Relaxed structures from a DFT study of Ag substituting for Cu at the Σ5 (310)[001] symmetric tilt grain boundary in θ-CuAl2

They can include metastable forms and reference structures, such as a clean host or a free molecule. Learned potentials proposed many of the starting structures, and made any amorphous part.

A periodic cell (AgAl112Cu55), relaxed in r2SCAN with the first 28 atoms held:
168
Lattice="9.5995 0 0 -2.3999 9.4891 0 0 0 26.7024" pbc="T T T"
Cu 1.197 1.057 0
Cu 3.603 1.057 0
Cu 5.996 1.057 0
Cu 8.403 1.057 0
Al 0 3.394 0
Al 4.8 3.394 0
Al 2.4 5.23 0
Al 7.2 5.23 0
Al 0 6.384 0
Al 4.8 6.384 0
Al 2.4 8.301 0
Al 7.2 8.301 0
Al 0 8.804 1.514
Al 4.8 8.804 1.514
Al 2.4 2.554 1.641
Al 7.2 2.554 1.641
Cu -1.173 4.744 1.987
Cu 1.174 4.744 1.987
Cu 3.627 4.744 1.987
Cu 5.973 4.744 1.987
Cu -1.173 4.744 24.716
Cu 1.174 4.744 24.716
Cu 3.627 4.744 24.716
Cu 5.973 4.744 24.716
Al 2.4 2.554 25.062
Al 7.2 2.554 25.062
Al 0 8.804 25.188
Al 4.8 8.804 25.188
Al 0.001 0.729 2.243
Al 4.8 0.728 2.243
Al 2.399 6.946 2.272
Al 7.199 6.947 2.272
Al -0.003 3.114 3.513
Al 4.796 3.115 3.513
Al -0.002 6.301 3.616
Al 4.796 6.302 3.614
Cu -1.198 8.561 3.785
Cu 1.193 8.561 3.786
Cu 3.601 8.56 3.785
Cu 5.993 8.561 3.786
Al 2.4 1.305 4.072
Al 7.199 1.305 4.073
Al 2.398 4.495 4.212
Al 7.198 4.494 4.212
Al 2.386 6.933 5.374
Al 7.188 6.932 5.373
Al -0.005 0.594 5.455
Al 4.795 0.593 5.456
Cu 1.195 2.83 5.724
Cu 3.593 2.826 5.727
Cu 5.994 2.829 5.725
Cu 8.392 2.827 5.726
Al -0.014 5.073 5.997
Al 4.785 5.071 5.994
Al -0.012 8.281 6.046
Al 4.787 8.28 6.045
Al 2.388 1.195 7.282
Al 7.187 1.195 7.282
Al 2.384 4.406 7.336
Al 7.183 4.405 7.338
Cu 1.176 6.648 7.611
Cu 3.577 6.649 7.607
Cu 5.977 6.646 7.604
Cu -1.221 6.651 7.611
Al 2.378 8.885 7.868
Al 7.182 8.886 7.871
Al 4.787 2.546 7.959
Al -0.015 2.553 7.955
Al -0.038 4.983 9.13
Al 4.765 4.982 9.125
Al 4.779 8.181 9.243
Al -0.022 8.177 9.26
Cu 1.189 0.934 9.533
Cu 3.577 0.918 9.545
Cu 5.979 0.914 9.538
Cu 8.373 0.92 9.54
Al 2.372 3.178 9.716
Al 7.167 3.177 9.719
Al 2.362 6.349 9.823
Al 7.167 6.364 9.827
Al 7.232 8.775 11.042
Al -0.036 2.527 11.051
Al 4.771 2.52 11.086
Al 2.371 8.75 11.092
Cu 5.987 4.731 11.345
Cu 1.181 4.73 11.363
Cu 3.523 4.695 11.356
Cu 8.337 4.729 11.361
Al 4.662 6.89 11.629
Al -0.033 6.923 11.697
Al 2.396 0.689 11.819
Al 7.146 0.747 11.803
Al 0.045 1.23 13.354
Al 4.767 1.169 13.355
Al 2.415 3.099 13.359
Al 7.12 3.092 13.36
Al -0.036 4.174 13.354
Al 4.768 4.354 13.354
Al 7.221 5.998 13.352
Al 2.335 6.069 13.352
Cu -1.169 8.442 13.353
Cu 1.171 8.409 13.353
Cu 3.505 8.411 13.355
Ag 5.97 8.367 13.352
Al 2.394 0.685 14.889
Al 7.143 0.74 14.906
Al -0.035 6.922 15.008
Al 4.66 6.891 15.079
Cu 1.178 4.731 15.343
Cu 3.52 4.698 15.349
Cu 8.335 4.731 15.344
Cu 5.984 4.733 15.362
Al 4.769 2.523 15.62
Al 2.368 8.752 15.617
Al -0.039 2.53 15.655
Al 7.227 8.776 15.665
Al 2.359 6.349 16.884
Al 7.163 6.363 16.88
Al 2.366 3.179 16.991
Al 7.161 3.178 16.989
Cu 1.186 0.935 17.171
Cu 3.574 0.919 17.162
Cu 5.975 0.915 17.167
Cu 8.369 0.922 17.167
Al -0.02 8.179 17.446
Al 4.781 8.184 17.463
Al -0.04 4.983 17.577
Al 4.763 4.983 17.582
Al 4.785 2.548 18.746
Al -0.017 2.554 18.749
Al 2.373 8.885 18.837
Al 7.178 8.886 18.835
Cu 1.174 6.648 19.095
Cu 5.975 6.647 19.102
Cu -1.223 6.653 19.095
Cu 3.576 6.651 19.099
Al 2.385 1.195 19.424
Al 7.183 1.196 19.423
Al 2.384 4.407 19.368
Al 7.184 4.407 19.366
Al -0.018 5.073 20.708
Al 4.781 5.072 20.711
Al -0.012 8.282 20.658
Al 4.788 8.282 20.659
Cu 1.193 2.831 20.979
Cu 3.591 2.826 20.977
Cu 5.992 2.83 20.978
Cu 8.39 2.826 20.977
Al -0.003 0.595 21.248
Al 4.795 0.594 21.248
Al 2.385 6.932 21.332
Al 7.187 6.932 21.333
Al 2.397 4.495 22.49
Al 7.198 4.495 22.491
Al 2.394 1.304 22.63
Al 7.194 1.304 22.63
Cu -1.197 8.56 22.917
Cu 1.194 8.562 22.919
Cu 3.603 8.56 22.917
Cu 5.993 8.562 22.919
Al 0.001 6.303 23.085
Al 4.8 6.303 23.087
Al -0.004 3.116 23.189
Al 4.796 3.117 23.189
Al 2.399 6.946 24.432
Al 7.199 6.946 24.431
Al 0.003 0.727 24.459
Al 4.801 0.726 24.46

A periodic cell (AgAl112Cu55), relaxed in r2SCAN with the first 28 atoms held:
168
Lattice="9.5995 0 0 -2.3999 9.4891 0 0 0 26.7024" pbc="T T T"
Cu 1.197 1.057 0
Cu 3.603 1.057 0
Cu 5.996 1.057 0
Cu 8.403 1.057 0
Al 0 3.394 0
Al 4.8 3.394 0
Al 2.4 5.23 0
Al 7.2 5.23 0
Al 0 6.384 0
Al 4.8 6.384 0
Al 2.4 8.301 0
Al 7.2 8.301 0
Al 0 8.804 1.514
Al 4.8 8.804 1.514
Al 2.4 2.554 1.641
Al 7.2 2.554 1.641
Cu -1.173 4.744 1.987
Cu 1.174 4.744 1.987
Cu 3.627 4.744 1.987
Cu 5.973 4.744 1.987
Cu -1.173 4.744 24.716
Cu 1.174 4.744 24.716
Cu 3.627 4.744 24.716
Cu 5.973 4.744 24.716
Al 2.4 2.554 25.062
Al 7.2 2.554 25.062
Al 0 8.804 25.188
Al 4.8 8.804 25.188
Al -0.001 0.73 2.242
Al 4.799 0.731 2.242
Al 2.398 6.947 2.271
Al 7.196 6.947 2.272
Al -0.008 3.113 3.514
Al 4.793 3.114 3.516
Al -0.005 6.304 3.611
Al 4.795 6.304 3.613
Cu -1.203 8.561 3.784
Cu 1.189 8.565 3.782
Cu 3.597 8.562 3.784
Cu 5.988 8.564 3.785
Al 2.394 1.306 4.073
Al 7.194 1.307 4.073
Al 2.395 4.49 4.213
Al 7.194 4.494 4.213
Al 2.379 6.934 5.364
Al 7.177 6.935 5.368
Al -0.012 0.594 5.456
Al 4.79 0.594 5.455
Cu 1.187 2.826 5.725
Cu 3.586 2.825 5.733
Cu 5.987 2.829 5.73
Cu 8.383 2.826 5.73
Al -0.027 5.071 5.987
Al 4.777 5.074 5.991
Al -0.023 8.291 6.039
Al 4.776 8.286 6.043
Al 2.376 1.194 7.296
Al 7.178 1.19 7.29
Al 2.375 4.41 7.333
Al 7.174 4.409 7.339
Cu 3.566 6.649 7.604
Cu -1.238 6.661 7.602
Cu 1.158 6.656 7.579
Cu 5.965 6.66 7.603
Al 2.367 8.886 7.872
Al 7.163 8.893 7.875
Al -0.025 2.526 7.96
Al 4.776 2.537 7.97
Al -0.063 4.978 9.081
Al 4.801 4.983 9.093
Al -0.043 8.171 9.256
Al 4.76 8.167 9.261
Cu 5.984 0.902 9.541
Cu 1.172 0.905 9.568
Cu 3.564 0.907 9.563
Cu 8.371 0.914 9.562
Al 2.332 3.147 9.683
Al 7.174 3.174 9.723
Al 2.312 6.423 9.779
Al 7.16 6.367 9.826
Al -0.04 2.527 11.109
Al 4.817 2.462 11.063
Al 7.196 8.75 11.119
Al 2.385 8.762 11.121
Cu 1.109 4.764 11.269
Cu 6.036 4.717 11.406
Cu 8.339 4.74 11.354
Ag 3.523 4.759 11.445
Al -0.023 6.961 11.718
Al 4.88 6.997 11.709
Al 7.2 0.671 11.84
Al 2.384 0.72 11.861
Al 0.017 4.437 13.349
Al 0.003 1.17 13.37
Al 4.807 1.169 13.391
Al 7.339 3.083 13.373
Al 4.855 3.973 13.415
Al 7.164 6.088 13.379
Cu -1.213 8.427 13.367
Cu 1.192 8.449 13.364
Cu 3.594 8.428 13.364
Cu 6.001 8.429 13.383
Al 2.364 6.152 13.471
Al 2.308 3.08 13.572
Al 2.383 0.636 14.91
Al 7.205 0.669 14.893
Al -0.026 6.94 15.01
Al 4.791 6.927 15.013
Cu 3.571 4.733 15.334
Cu 1.211 4.744 15.382
Cu 6.007 4.745 15.361
Cu 8.352 4.734 15.356
Al -0.022 2.539 15.618
Al 2.393 8.749 15.617
Al 7.181 8.749 15.623
Al 4.78 2.525 15.701
Al 2.394 6.364 16.886
Al 7.182 6.362 16.891
Al 2.379 3.172 16.986
Al 7.186 3.18 16.992
Cu 1.184 0.918 17.161
Cu 3.578 0.907 17.171
Cu 5.994 0.914 17.163
Cu 8.382 0.923 17.163
Al 4.787 8.173 17.445
Al -0.015 8.172 17.452
Al -0.017 4.987 17.588
Al 4.782 4.984 17.585
Al -0.007 2.549 18.744
Al 4.794 2.545 18.749
Al 2.388 8.882 18.835
Al 7.181 8.884 18.833
Cu 1.186 6.65 19.101
Cu 5.986 6.649 19.103
Cu -1.212 6.653 19.102
Cu 3.589 6.651 19.099
Al 2.389 1.191 19.423
Al 7.194 1.194 19.422
Al 2.394 4.405 19.364
Al 7.194 4.407 19.37
Al -0.009 5.071 20.711
Al 4.79 5.071 20.711
Al -0.006 8.283 20.661
Al 4.796 8.283 20.659
Cu 1.2 2.828 20.978
Cu 3.597 2.825 20.976
Cu 6 2.829 20.981
Cu 8.398 2.826 20.977
Al 0.001 0.593 21.248
Al 4.803 0.593 21.247
Al 2.394 6.932 21.334
Al 7.192 6.933 21.335
Al 2.402 4.494 22.49
Al 7.202 4.495 22.491
Al 2.4 1.303 22.629
Al 7.2 1.303 22.63
Cu -1.193 8.561 22.917
Cu 1.197 8.561 22.92
Cu 3.606 8.56 22.917
Cu 5.997 8.561 22.921
Al 0.002 6.303 23.088
Al 4.803 6.303 23.087
Al 0.001 3.116 23.189
Al 4.8 3.116 23.19
Al 2.401 6.946 24.432
Al 7.201 6.946 24.432
Al 0.003 0.726 24.46
Al 4.803 0.726 24.46

A periodic cell (AgAl112Cu55), relaxed in r2SCAN with the first 28 atoms held:
168
Lattice="9.5995 0 0 -2.3999 9.4891 0 0 0 26.7024" pbc="T T T"
Cu 1.197 1.057 0
Cu 3.603 1.057 0
Cu 5.996 1.057 0
Cu 8.403 1.057 0
Al 0 3.394 0
Al 4.8 3.394 0
Al 2.4 5.23 0
Al 7.2 5.23 0
Al 0 6.384 0
Al 4.8 6.384 0
Al 2.4 8.301 0
Al 7.2 8.301 0
Al 0 8.804 1.514
Al 4.8 8.804 1.514
Al 2.4 2.554 1.641
Al 7.2 2.554 1.641
Cu -1.173 4.744 1.987
Cu 1.174 4.744 1.987
Cu 3.627 4.744 1.987
Cu 5.973 4.744 1.987
Cu -1.173 4.744 24.716
Cu 1.174 4.744 24.716
Cu 3.627 4.744 24.716
Cu 5.973 4.744 24.716
Al 2.4 2.554 25.062
Al 7.2 2.554 25.062
Al 0 8.804 25.188
Al 4.8 8.804 25.188
Al 0.002 0.733 2.242
Al 4.803 0.736 2.241
Al 7.206 6.95 2.273
Al 2.406 6.953 2.272
Al -0.004 3.116 3.513
Al 4.81 3.121 3.52
Al 0 6.315 3.603
Al 4.804 6.314 3.607
Cu -1.189 8.572 3.786
Cu 1.202 8.576 3.788
Cu 3.611 8.575 3.786
Cu 6.003 8.569 3.783
Al 2.414 1.316 4.073
Al 7.215 1.314 4.08
Al 2.404 4.505 4.201
Al 7.207 4.504 4.213
Al 7.205 6.948 5.375
Al 2.4 6.955 5.36
Al 0.008 0.605 5.456
Al 4.809 0.603 5.467
Cu 1.205 2.835 5.708
Cu 3.615 2.84 5.731
Cu 6.014 2.837 5.738
Cu 8.406 2.844 5.744
Al -0.022 5.103 5.981
Al 4.829 5.094 5.984
Al 0.001 8.318 6.049
Al 4.817 8.303 6.039
Al 2.396 4.524 7.16
Al 2.413 1.225 7.305
Al 7.211 1.198 7.297
Al 7.201 4.425 7.353
Cu -1.196 6.671 7.619
Cu 1.198 6.705 7.595
Cu 3.616 6.683 7.585
Cu 6.005 6.661 7.604
Al 2.409 8.908 7.9
Al 7.196 8.896 7.88
Al 0.014 2.565 7.962
Al 4.819 2.566 7.982
Al 0.007 5.018 9.14
Al 4.806 5.03 9.178
Al 0.002 8.165 9.265
Al 4.802 8.152 9.279
Al 2.386 3.351 9.459
Cu 1.196 0.915 9.557
Cu 6.013 0.899 9.559
Cu 8.39 0.926 9.559
Cu 3.596 0.975 9.604
Al 7.229 3.226 9.702
Al 2.436 6.328 9.788
Al 7.191 6.34 9.836
Al -0.055 2.562 11.011
Al 4.985 2.584 11.02
Al 2.465 8.683 11.094
Al 7.032 8.694 11.089
Cu 1.299 4.807 11.318
Cu 8.364 4.718 11.408
Cu 5.986 4.761 11.386
Al 2.34 0.066 11.668
Al -0.004 6.836 11.719
Al 4.676 6.84 11.741
Al 7.141 0.756 11.895
Ag 2.544 2.577 11.854
Al 4.406 4.33 13.121
Al 0.071 1.133 13.339
Al 4.579 1.14 13.335
Al 7.014 3.179 13.328
Al 0.098 4.021 13.316
Al 7.117 6.07 13.331
Cu 5.919 8.441 13.347
Al 2.28 6.076 13.411
Cu -1.299 8.303 13.382
Cu 1.159 8.321 13.413
Cu 3.54 8.433 13.364
Al 2.36 2.837 14.349
Al 7.138 0.72 14.843
Al 2.333 0.304 15.032
Al 4.763 6.925 14.997
Al -0.097 6.861 15.053
Cu 5.936 4.699 15.209
Cu 8.296 4.665 15.257
Cu 1.131 4.726 15.407
Cu 3.528 4.761 15.368
Al 4.788 2.507 15.613
Al 2.406 8.71 15.632
Al 7.064 8.705 15.63
Al -0.084 2.486 15.668
Al 7.136 6.296 16.846
Al 7.125 3.183 16.947
Al 2.343 6.346 16.907
Cu 5.955 0.909 17.142
Al 2.349 3.173 17.093
Cu 1.147 0.876 17.2
Cu 3.555 0.896 17.196
Cu 8.338 0.902 17.159
Al 4.757 4.971 17.55
Al -0.037 8.146 17.465
Al 4.75 8.158 17.451
Al -0.078 4.957 17.583
Al 4.772 2.539 18.739
Al -0.042 2.519 18.757
Al 2.362 8.863 18.839
Al 7.14 8.851 18.839
Cu -1.246 6.626 19.082
Cu 1.153 6.631 19.117
Cu 3.562 6.635 19.105
Cu 5.956 6.618 19.079
Al 7.166 4.38 19.344
Al 2.368 1.168 19.445
Al 7.157 1.176 19.415
Al 2.368 4.421 19.419
Al -0.049 5.059 20.717
Al 4.779 5.064 20.711
Al -0.029 8.258 20.666
Al 4.777 8.268 20.65
Cu 1.178 2.817 20.986
Cu 3.581 2.815 20.977
Cu 5.98 2.82 20.975
Cu 8.374 2.811 20.976
Al -0.012 0.577 21.243
Al 4.786 0.583 21.247
Al 2.375 6.924 21.338
Al 7.169 6.918 21.326
Al 2.393 4.482 22.496
Al 7.191 4.485 22.492
Al 2.385 1.292 22.63
Al 7.187 1.295 22.633
Cu -1.205 8.549 22.917
Cu 1.189 8.556 22.926
Cu 3.596 8.553 22.915
Cu 5.986 8.553 22.917
Al -0.004 6.299 23.089
Al 4.799 6.297 23.087
Al -0.012 3.111 23.193
Al 4.791 3.113 23.191
Al 2.397 6.943 24.433
Al 7.194 6.944 24.433
Al -0.001 0.721 24.458
Al 4.801 0.723 24.46

A slab (AgAl112Cu55), relaxed in r2SCAN with the first 28 atoms held:
168
Lattice="9.5995 0 0 -2.3999 9.4891 0 0 0 38.23" pbc="T T F"
Cu -1.171 4.779 16.171
Cu 1.175 4.779 16.171
Cu 3.628 4.779 16.171
Cu 5.974 4.779 16.171
Al 2.402 2.585 16.505
Al 7.201 2.585 16.505
Al 0.002 8.845 16.641
Al 4.801 8.845 16.641
Al 0.002 6.408 18.136
Al 4.801 6.408 18.136
Cu 1.198 1.093 18.152
Cu 3.605 1.093 18.152
Cu 5.998 1.093 18.152
Cu 8.405 1.093 18.152
Al 0.002 3.423 18.158
Al 4.801 3.423 18.158
Al 2.402 5.254 18.166
Al 7.201 5.254 18.166
Al 2.402 8.339 18.163
Al 7.201 8.339 18.163
Al 0.002 8.835 19.67
Al 4.801 8.835 19.67
Al 2.402 2.576 19.808
Al 7.201 2.576 19.808
Cu -1.171 4.767 20.154
Cu 1.176 4.767 20.154
Cu 3.628 4.767 20.154
Cu 5.975 4.767 20.154
Al 2.41 0.141 6.517
Al 7.209 0.141 6.517
Al 0.008 6.916 6.589
Al 4.808 6.916 6.588
Cu -1.179 4.748 6.79
Cu 1.201 4.749 6.788
Cu 3.62 4.748 6.79
Cu 6 4.749 6.788
Al 2.411 8.762 7.138
Al 7.211 8.762 7.139
Al 0.01 2.616 7.182
Al 4.81 2.616 7.182
Al 2.408 3.214 8.346
Al 7.208 3.214 8.346
Al 2.412 6.341 8.286
Al 7.211 6.341 8.286
Cu 1.213 0.978 8.627
Cu 3.603 0.978 8.627
Cu 6.013 0.978 8.627
Cu 8.403 0.978 8.627
Al 0.015 5.065 9.021
Al 4.815 5.065 9.021
Al 0.01 8.247 8.975
Al 4.809 8.247 8.975
Al 0.003 2.603 10.166
Al 4.803 2.603 10.166
Al 2.409 8.93 10.276
Al 7.209 8.93 10.276
Cu -1.191 6.697 10.546
Cu 1.215 6.698 10.547
Cu 3.609 6.697 10.546
Cu 6.015 6.697 10.547
Al 2.41 4.45 10.757
Al 7.211 4.451 10.757
Al 2.405 1.225 10.88
Al 7.205 1.225 10.88
Al 0.006 5.127 12.142
Al 4.806 5.127 12.142
Al 0.007 8.323 12.115
Al 4.807 8.323 12.115
Cu 1.205 2.885 12.399
Cu 3.601 2.885 12.403
Cu 6.004 2.885 12.399
Cu 8.401 2.885 12.403
Al 0.003 0.637 12.688
Al 4.803 0.638 12.689
Al 2.411 6.974 12.777
Al 7.21 6.974 12.777
Al 2.4 4.54 13.942
Al 7.199 4.54 13.943
Al 2.402 1.351 14.065
Al 7.202 1.351 14.064
Cu -1.194 8.602 14.369
Cu 1.2 8.6 14.367
Cu 3.606 8.602 14.369
Cu 6 8.6 14.367
Al 0.002 6.338 14.54
Al 4.801 6.339 14.54
Al 0.002 3.155 14.627
Al 4.802 3.155 14.627
Al -0.001 0.77 15.908
Al 4.799 0.77 15.909
Al 2.401 6.984 15.893
Al 7.2 6.984 15.893
Al 0 0.748 20.407
Al 4.801 0.749 20.407
Al 2.401 6.972 20.434
Al 7.199 6.973 20.434
Al 0.004 3.139 21.678
Al 4.805 3.139 21.677
Al 0.002 6.321 21.791
Al 4.802 6.32 21.794
Cu -1.194 8.581 21.955
Cu 1.199 8.581 21.955
Cu 3.606 8.581 21.956
Cu 5.999 8.581 21.959
Al 2.403 1.327 22.245
Al 7.204 1.328 22.246
Al 2.402 4.531 22.381
Al 7.201 4.532 22.384
Al 0.004 0.616 23.635
Al 4.804 0.617 23.629
Al 2.411 6.955 23.565
Al 7.207 6.956 23.57
Cu 1.208 2.86 23.891
Cu 3.605 2.866 23.895
Cu 6.008 2.86 23.894
Cu 8.404 2.862 23.897
Al 0.007 5.108 24.183
Al 4.812 5.111 24.188
Al 0.006 8.297 24.215
Al 4.805 8.296 24.22
Al 2.412 1.217 25.429
Al 7.212 1.216 25.438
Al 2.409 4.426 25.533
Al 7.208 4.426 25.536
Cu -1.19 6.677 25.816
Cu 1.213 6.674 25.803
Cu 3.617 6.674 25.82
Cu 6.012 6.679 25.829
Al 2.418 8.912 26.049
Al 0.009 2.594 26.125
Al 4.811 2.603 26.123
Al 7.206 8.916 26.056
Al 0.016 5.011 27.323
Al 4.824 5.01 27.347
Al 0.018 8.234 27.436
Al 4.819 8.219 27.492
Cu 1.218 0.981 27.67
Cu 3.61 0.976 27.665
Cu 6.017 0.976 27.665
Cu 8.411 0.966 27.694
Al 2.41 3.205 27.939
Al 7.213 3.201 27.939
Al 2.412 6.364 28.043
Al 7.21 6.399 28.08
Al 2.419 8.822 29.169
Al 7.236 8.854 29.229
Al 0.01 2.498 29.288
Al 4.815 2.518 29.25
Cu -1.175 4.725 29.547
Cu 1.212 4.736 29.567
Cu 3.624 4.734 29.586
Cu 6.018 4.745 29.598
Al 0.01 6.967 29.826
Al 2.437 0.646 29.925
Al 7.204 0.618 29.936
Al 4.832 6.96 29.912
Al 2.395 6.346 31.047
Al 7.246 3.039 31.09
Al 2.424 3.078 31.105
Al 7.28 6.283 31.125
Cu -1.132 8.487 31.414
Cu 1.226 8.509 31.396
Cu 3.545 8.492 31.401
Al 4.852 1.19 31.642
Al 0.279 1.276 31.726
Al 4.843 3.908 31.71
Al 0.018 4.013 31.714
Ag 6.017 8.54 31.803

A slab (AgAl112Cu55), relaxed in r2SCAN with the first 28 atoms held:
168
Lattice="9.5995 0 0 -2.3999 9.4891 0 0 0 38.23" pbc="T T F"
Cu -1.171 4.779 16.171
Cu 1.175 4.779 16.171
Cu 3.628 4.779 16.171
Cu 5.974 4.779 16.171
Al 2.402 2.585 16.505
Al 7.201 2.585 16.505
Al 0.002 8.845 16.641
Al 4.801 8.845 16.641
Al 0.002 6.408 18.136
Al 4.801 6.408 18.136
Cu 1.198 1.093 18.152
Cu 3.605 1.093 18.152
Cu 5.998 1.093 18.152
Cu 8.405 1.093 18.152
Al 0.002 3.423 18.158
Al 4.801 3.423 18.158
Al 2.402 5.254 18.166
Al 7.201 5.254 18.166
Al 2.402 8.339 18.163
Al 7.201 8.339 18.163
Al 0.002 8.835 19.67
Al 4.801 8.835 19.67
Al 2.402 2.576 19.808
Al 7.201 2.576 19.808
Cu -1.171 4.767 20.154
Cu 1.176 4.767 20.154
Cu 3.628 4.767 20.154
Cu 5.975 4.767 20.154
Al 2.467 0.016 6.403
Al 7.218 0.207 6.484
Al -0.02 6.878 6.508
Al 4.787 6.954 6.546
Cu 3.617 4.782 6.734
Cu 1.189 4.76 6.751
Cu 5.986 4.781 6.766
Cu 8.388 4.771 6.766
Al 7.174 8.69 6.975
Al 4.818 2.637 7.146
Al -0.064 2.683 7.138
Al 2.465 8.744 7.101
Al 7.18 3.245 8.35
Al 2.443 3.284 8.306
Al 2.408 6.335 8.277
Al 7.206 6.36 8.286
Ag 1.219 0.96 8.552
Cu 3.67 0.962 8.588
Cu 6.016 0.99 8.612
Cu 8.352 0.989 8.625
Al 0.067 8.148 8.915
Al 0.01 5.074 8.995
Al 4.807 5.072 8.995
Al 4.812 8.246 8.956
Al 4.807 2.615 10.153
Al -0.044 2.652 10.184
Al 2.415 8.925 10.266
Al 7.177 8.89 10.306
Cu -1.189 6.69 10.541
Cu 3.609 6.695 10.538
Cu 6.009 6.683 10.54
Cu 1.219 6.686 10.554
Al 2.407 4.443 10.743
Al 7.206 4.451 10.768
Al 2.455 1.221 10.914
Al 7.197 1.224 10.883
Al 0.006 5.124 12.143
Al 4.802 5.129 12.14
Al 0.006 8.315 12.11
Al 4.806 8.317 12.111
Cu 1.206 2.883 12.395
Cu 3.605 2.896 12.402
Cu 6.003 2.886 12.401
Cu 8.399 2.883 12.415
Al 0.008 0.639 12.688
Al 4.807 0.639 12.685
Al 2.412 6.969 12.776
Al 7.21 6.971 12.773
Al 2.397 4.54 13.944
Al 7.198 4.542 13.943
Al 2.405 1.351 14.064
Al 7.203 1.35 14.069
Cu -1.192 8.601 14.367
Cu 1.202 8.6 14.364
Cu 3.607 8.602 14.365
Cu 6.001 8.599 14.367
Al 0.004 6.338 14.541
Al 4.803 6.339 14.541
Al 0.005 3.155 14.629
Al 4.802 3.157 14.627
Al 0 0.769 15.908
Al 4.8 0.769 15.908
Al 2.402 6.985 15.892
Al 7.202 6.984 15.892
Al 0.001 0.748 20.407
Al 4.801 0.748 20.407
Al 2.4 6.972 20.433
Al 7.2 6.972 20.434
Al 0.005 3.138 21.677
Al 4.804 3.138 21.677
Al 0.002 6.32 21.792
Al 4.801 6.321 21.791
Cu -1.194 8.581 21.954
Cu 1.199 8.581 21.957
Cu 3.606 8.581 21.954
Cu 5.999 8.581 21.957
Al 2.403 1.328 22.244
Al 7.203 1.328 22.244
Al 2.401 4.53 22.381
Al 7.201 4.53 22.381
Al 0.005 0.617 23.63
Al 4.805 0.617 23.631
Al 2.408 6.955 23.565
Al 7.208 6.955 23.565
Cu 1.206 2.86 23.895
Cu 3.603 2.863 23.893
Cu 6.006 2.86 23.894
Cu 8.403 2.863 23.893
Al 0.005 5.107 24.184
Al 4.805 5.108 24.184
Al 0.003 8.298 24.217
Al 4.803 8.298 24.217
Al 2.409 1.218 25.433
Al 7.209 1.219 25.433
Al 2.407 4.425 25.536
Al 7.206 4.425 25.536
Cu -1.19 6.675 25.814
Cu 1.208 6.675 25.81
Cu 3.61 6.675 25.813
Cu 6.007 6.675 25.809
Al 0.008 2.603 26.124
Al 4.807 2.603 26.123
Al 2.409 8.914 26.05
Al 7.209 8.914 26.05
Al 0.01 5.013 27.34
Al 4.81 5.013 27.339
Al 0.013 8.229 27.452
Al 4.812 8.229 27.451
Cu 1.215 0.977 27.672
Cu 3.607 0.978 27.67
Cu 6.015 0.978 27.672
Cu 8.407 0.978 27.67
Al 2.407 3.212 27.944
Al 7.207 3.212 27.944
Al 2.407 6.376 28.048
Al 7.207 6.376 28.048
Al 0.007 2.526 29.247
Al 4.807 2.526 29.246
Al 2.413 8.837 29.191
Al 7.213 8.836 29.191
Cu -1.187 4.748 29.59
Cu 1.203 4.748 29.588
Cu 3.612 4.748 29.589
Cu 6.003 4.748 29.588
Al 2.41 0.631 29.932
Al 7.21 0.63 29.932
Al 0.006 6.982 29.866
Al 4.806 6.982 29.865
Al 2.407 6.387 31.031
Al 7.206 6.387 31.031
Al 2.412 3.051 31.09
Al 7.212 3.05 31.089
Cu -1.202 8.52 31.421
Cu 1.219 8.52 31.42
Cu 3.597 8.52 31.421
Cu 6.018 8.519 31.42
Al 0.006 1.198 31.632
Al 4.806 1.198 31.631
Al 0.013 3.914 31.705
Al 4.813 3.915 31.705
